| formula | symmetry | theory | result |
|---|---|---|---|
| tetragonal ScHfZr2N | P4/mmm, #123 | r2SCAN | minimum hafnium–nitrogen bond distance d_min 2.21 Å; minimum zirconium–nitrogen bond distance d_min 2.31 Å; minimum scandium–zirconium bond distance d_min 3.20 Å |
| Ni5GeSb | P4/mmm | r2SCAN | minimum nickel–germanium bond distance d_min 2.47 Å; nearest-neighbour spacing d(Ni–Ni) 2.47 Å; minimum nickel–antimony bond distance d_min 2.54 Å |
| orthorhombic Sr2Zn5Ge | Cmcm, #63 | r2SCAN | nearest-neighbour spacing d(Zn–Zn) 2.53 Å; minimum zinc–germanium bond distance d_min 2.56 Å; minimum strontium–zinc bond distance d_min 3.19 Å |
| Tm3Cu4Sn4 | C2/m | r2SCAN | minimum copper–tin bond distance d_min 2.59 Å; minimum thulium–copper bond distance d_min 3.01 Å; minimum thulium–tin bond distance d_min 3.01 Å |
| tetragonal CaTiAs | P4/nmm, #129 | r2SCAN | minimum titanium–arsenic bond distance d_min 2.74 Å; minimum calcium–arsenic bond distance d_min 2.97 Å |
| BaEuCd4 | P6/mmm | r2SCAN | nearest-neighbour spacing d(Cd–Cd) 2.95 Å; minimum europium–cadmium bond distance d_min 3.36 Å; minimum barium–cadmium bond distance d_min 3.79 Å |
| monoclinic Cs2As2H5 | Cc, #9 | r2SCAN | nearest-neighbour spacing d(H–H) 0.75 Å; minimum arsenic–hydrogen bond distance d_min 1.52 Å; minimum cesium–hydrogen bond distance d_min 2.93 Å |
| orthorhombic RbCeCoS3 | Cmcm, #63 | r²SCAN+rVV10 | minimum cobalt–sulfur bond distance d_min 2.27 Å; minimum cerium–sulfur bond distance d_min 2.77 Å; minimum rubidium–sulfur bond distance d_min 3.31 Å |
| triclinic CoMn2RuN4 | P1, #1 | r2SCAN | minimum manganese–nitrogen bond distance d_min 1.87 Å; minimum cobalt–nitrogen bond distance d_min 1.88 Å; minimum ruthenium–nitrogen bond distance d_min 1.92 Å |
| monoclinic La4PdC | C2/c, #15 | r2SCAN | minimum lanthanum–carbon bond distance d_min 2.56 Å; minimum lanthanum–palladium bond distance d_min 2.87 Å |
| monoclinic VCo2Pt8 | C2/m, #12 | r2SCAN | minimum cobalt–platinum bond distance d_min 2.65 Å; nearest-neighbour spacing d(Pt–Pt) 2.68 Å; minimum vanadium–platinum bond distance d_min 2.72 Å |
| SrLa3Ir | Imma | r2SCAN | minimum lanthanum–iridium bond distance d_min 2.88 Å; minimum strontium–lanthanum bond distance d_min 3.89 Å |